Computed values

| compound | space group | system | functional | magnetic moment [Bohr magnetons per atom] |
|---|---|---|---|---|
| Ag2 Co1 I4 | P-42m | parallel spin configuration | HSE06 | 0.43 |